Calculated properties

Q: What does HSE06-D3(BJ)//r²SCAN+rVV10 give for the etch step (*Ge)2GeCl2 + H2O(g) → (*Ge)GeCl2(OH) + *GeH (H2O breaking the Ge-Ge back bond; once the site has reacted with 1 Cl2) on Ge(100)-2×1 with the dangling bond of every dimer atom saturated by one Cl (simulation cell of 1.28 nm²) (remark: includes the strain of a crowded layer; its k-points omit Γ, so the gap may be too wide)?
A: The theoretical band gap of the thin slab before the reaction step, including surface states is 1.66 eV, the highest occupied level of the slab relative to the vacuum level before reaction is -6.68 eV, the LUMO level of the slab before the etch step (E<sub>vac</sub> = 0) is -5.02 eV and the theoretical bandgap of the thin slab with surface states in the adsorbed-product configuration is 1.79 eV.

Q: What does RPBE on r²SCAN geometries give for vacancy-mediated Re diffusion in niobium trialuminide [No. 139] (starting from Re_Al + V_Al, lowest-energy pair with Re moved to the Nb site) (remark: not checked against measurements; an upper bound; activation energies built on it missed their lab check)?
A: The barrier to migration parallel to the (001) plane is 1.44 eV, the upper-bound activation energy for migration in three dimensions is 1.81 eV and the energy of the highest solute–vacancy exchange transition state above the lowest-energy solute–vacancy pair is 1.35 eV.

Q: What does HSE06 at r²SCAN's lattice give for the Mg<sub>In</sub>–O<sub>P</sub> pair in zinc-blende indium(III) phosphide [No. 216] (charge 0, C3v symmetry, local vibrational mode: the 2nd highest of 4, 2-fold degenerate, in a phonon gap) (remark: its lab check passed, but had no case like this)?
A: The harmonic mode frequency ω (64-site supercell, Brillouin zone sampled at one point) is 270 cm⁻¹.

Q: What does harmonic transition-state theory on r²SCAN+rVV10//rev-vdW-DF2 give for the reaction WOCl4* + Si* → WOCl3* + SiCl* on Si-terminated tetragonal WSi2(112) precovered with 12.1 O per nm² (in-plane cell area 1.24 nm²) (remark: the same calculation in rev-vdW-DF2 missed its lab check on clean surfaces' barriers; the surface itself rearranges; it may split as it lands; the layer rearranges into a higher form than its reference, and a lower one may exist; the barrier may be far too high, as the path may not begin at the reactant's lowest pose; may include a further rebuilding of the surface; a lower path may have been missed)?
A: The log10 k<sub>fwd</sub> (s⁻¹ per site, unit coverages) at 200 °C is -44.8, the log10 k<sub>fwd</sub> (s⁻¹ per site, unit coverages) at 300 °C is -34.8 and the log10 k<sub>fwd</sub> (s⁻¹ per site, unit coverages) at 400 °C is -27.8.

Q: What does r²SCAN+rVV10 give for a gain peak (mostly the O-H stretch of hydrogen-bonded OH bonded to Si; the lower in wavenumber of 2 such) in the infrared difference spectrum (after less before, reacting groups only, field normal to the surface, 20 cm-1 line width) of the step Sn-O-H* + HfCl4 → Sn-O-HfCl3* + HCl (earlier: SnCl4 binds at O-H and loses Cl as HCl, then H2O replaces the grafted group's Cl with OH, releasing HCl (three times)) on low-cristobalite SiO<sub>2</sub>(101) (single-silanol coverage: 4.9 nm⁻²) (in-plane cell area of 1.6 nm²) (remark: such values missed their lab check in r2SCAN+rVV10; the product may have lower forms)?
A: The harmonic frequency ω is 3586 cm⁻¹.

Task: estimate the PW6B95-D3(BJ)//ωB97X-D3(BJ) result for the product complex of the gas-phase ligand exchange Ir(acac)(cod) + Al(CH3)3 → Ir(CH3)(cod) + Al(acac)(CH3)2 (singlet; acac: acetylacetonate, cod: 1,5-cyclooctadiene) (remark: not checked against measurements).
Answer: enthalpy minus the summed enthalpies of the isolated reactants, all at 298 K -201.9 kJ mol⁻¹

Q: What does RPBE//r²SCAN+rVV10 give for initially bare RuAl(110), after adsorbing 8.0 N per nm² (1.00 nm² cell) (remark: a rebuilt layer, which a real surface needn't reach; r2SCAN+rVV10 missed its lab check on level shifts; r2SCAN+rVV10's magnetism here may be an artefact)?
A: The work function is 4.51 eV and the ΔΦ relative to the unmodified surface is -0.08 eV.

Q: What does PBEsol on rescaled r²SCAN geometries give for Cl trapped at a vacancy of Si in Pd2Si [P-62m] (the lowest of the inequivalent Si sites, Cl next to 9 Pd, including the vacancy's formation, Cl taken from Cl2 gas, removed Si referred to the pure element) (remark: not checked against measurements)?
A: The solution energy without ZPE correction is 2.68 eV and the solution energy including r2SCAN zero-point energy is 2.70 eV.

Q: What does B3LYP-D4/C-PCM give for breaking of the Ge–O bond of cluster Ge(GeH<sub>3</sub>)(OH)<sub>2</sub>–OGeH<sub>3</sub> (model of the native oxide on germanium) by HCl in water (1 M pre-complexed etchant, +3 explicit H2O, associative route) (remark: this method missed its lab check)?
A: The free energy difference at 25 °C between the two points that fix the ωB97M-V barrier (upper minus lower) is 14.6 kJ mol⁻¹.

Q: What does r²SCAN with a full core hole give for an O atom (neighbours Ga at 2.00 Å (which has 5 O), Zn at 2.10 Å (4 O), In at 2.14 Å (5 O), In at 2.43 Å (6 O); 1.91 Å from the defect) at an O vacancy (charge +2; the missing O was bonded to 2 In and 2 Ga; nearest metals Ga at 2.0 Å, Ga at 2.3 Å, In at 2.5 Å, In at 2.5 Å and Ga at 3.0 Å) in amorphous InGaZnO4 (cooled at 3 K/ps) (1 eV broadening, energy scale calibrated to ZnO's measured peak) (remark: such values missed their lab check; a learned potential made the glass)?
A: The O K-edge absorption onset at a cross section of 0.25 Mb is 531.61 eV, the O K-edge absorption centroid position in the 528–548 eV window is 538.20 eV, the position of the 1st of 2 absorption peaks at the O K edge is 534.1 eV and the position of the 2nd of 2 oxygen K-edge absorption peaks is 538.1 eV.

Task: estimate the LAK on r²SCAN geometries result for SrTiO<sub>3</sub> in the cubic Pm-3m structure with 12.5% of the Ti atoms replaced by Nb (2.1×10²¹ cm⁻³) (neutral dopants on a regular lattice, r2SCAN cell of the dopant-free crystal, SOC off) (remark: not checked against measurements; forms that distort the whole host were lower).
Answer: E<sub>F</sub> − E<sub>C</sub> (rigid-band approximation, undoped host at the same electron concentration) 0.214 eV and density of states at the Fermi energy for a rigid-band model of the pristine host with equal electron density 1.7e+22 per eV per cm³

Task: estimate the r²SCAN+rVV10//rev-vdW-DF2 result for the reaction SiH3Cl* → SiH3* + Cl* on Co/Si-terminated CoSi(100) precovered with 3.4 CO per nm² (1.17 nm² cell) (remark: the same calculation in rev-vdW-DF2 missed its lab check on clean surfaces' barriers; it may split as it lands; the barrier may be too high, as the path starts above the reactants' lowest state; the slab's lower magnetic state isn't used).
Answer: activation energy from the adsorbed reactant 0.46 eV